DFT-r2SCAN predicts that Ir5Sn7 (space group P-4n2, #118) has a magnetization M of 0.0 μB per atom.
r2SCAN's bands fitted to HSE06's (with spin-orbit coupling) gives Hf2ZrN4 (space group Cmcm, #63) a SOC-included HSE06 gap of the input bands of 0.72 eV.